Computed values

r²SCAN gives the Σ3 (11-1)/(-1-15)[1-10] asymmetric tilt grain boundary in diamond-cubic Ge (remark: may depend on the cell's size) a shortest Ge-Ge distance of 2.41 Å.